AlN, O at the N position paired with Zr at the Al position, charge -1, spin 1/2, about Cs symmetry, nucleus: Al with 4 N at 1.87 to 1.89 Å, 2.95 Å from the atom with the most spin, mean of 2 alike by PBEsol on HSE06 geometries (remark: the isotropic part lacks core polarization) → isotropic ²⁷Al hyperfine coupling a 11.1 MHz, axial ²⁷Al hyperfine coupling b (A∥ = a + 2b) 1.21 MHz